formula	space group	case	method	result
cubic AgLiSe	P-43m	ion: Ag, by: vacancy, directions: 1	a learned potential (on structures that it relaxed and DFT didn't)	migration barrier for Ag by vacancies, by a learned potential 0.07 eV
beta-Ag2Te	-	ion: Ag, by: vacancy	the learned potential PET-MAD (on structures that it relaxed and DFT didn't)	migration barrier for Ag by vacancies, by a learned potential 0.17 eV; migration barrier for Ag by vacancies in all three directions, by a learned potential 0.23 eV